Simulation summary

According to DFT (PBEsol), LiNbO3-type MgTiO₃ (space group R3c, no. 161) has a C13 of 97.77 GPa, a C33 of 265.2 GPa, a C44 of 73.32 GPa, an isotropic Poisson ratio (VRH) of 0.289, an aggregate compressional wave velocity VP of 8.487 km s⁻¹ and a speed of sound (shear waves, polycrystal) of 4.626 km s⁻¹. Measurements on MgTiO3 (ilmenite structure, R-3) find a longitudinal speed of sound of 8.38 km/s (polycrystal) and a transverse speed of sound of 4.49 km/s (polycrystal).